Simulation summary

Measurements on Ge3N4 (P63/m) find a bulk modulus of 218 GPa (β). β-Ge3N4 (P63/m) was studied in a learned potential, Reuss's bound at 300 K, on a structure that the potential relaxed and DFT didn't, where its Reuss-averaged bulk modulus B_R at 300 K (ML potential) equals 202.1 GPa.
Cu4AgZn4Ga (P4/m) was studied in a learned potential, Reuss's bound at 300 K, on a structure that the potential relaxed and DFT didn't, where its Reuss-averaged bulk modulus B_R at 300 K (ML potential) equals 110.2 GPa.
Within a learned potential, Reuss's bound at 300 K, on a structure that the potential relaxed and DFT didn't, LiBeTiF7 (P213) is found to have a Reuss-averaged bulk modulus B_R at 300 K (ML potential) of 27.3 GPa.